Simulation summary

CaGeZn (P-6m2) by DFT (r2SCAN) => absorption of a small sphere in water (400 to 700 nm) 14 μm²/μm³, absorption of a small sphere in water (700 to 1350 nm) 4.2 μm²/μm³
AgF6LiPu (P-31c) by r2SCAN shifted to the HSE06 gap => refractive index at long wavelengths 1.60, electronic permittivity 2.56, refractive index at 589 nm 1.63, birefringence at long wavelengths 0.053, birefringence at 589 nm 0.059, Abbe number 18
Li2NbO3 (Immm) by DFT (r2SCAN) => colour CIELAB (L*) 63, colour CIELAB (a*) -9, colour CIELAB (b*) 39, colour CIELAB (C*) 40
TaNbPdAu (P4mm) by DFT (r2SCAN) => formation energy -0.21 eV/atom
ordered Rb2.5K0.5Bi (P-6m2) by r2SCAN+rVV10 => electron mass (in the ab plane) 0.14 m_e, electron mass (along c) 0.094 m_e
CuPd5Te8 (F-43m) by r2SCAN+rVV10 => electrons per atom (filled shells, Te 5p) 4.2, band centre from the Fermi level (filled shells, Te 5p) -3.52 eV
CuO6SrTe2 (C2/c) by DFT (r2SCAN) => energy above hull 51 meV/atom, cohesive energy 4.24 eV/atom, density 5.04 g/cm³, formation energy with spin-orbit coupling -1.500 eV/atom
GaHfMgPt (F-43m) by DFT (r2SCAN) => theoretical band gap with spin-orbit coupling 0.00 eV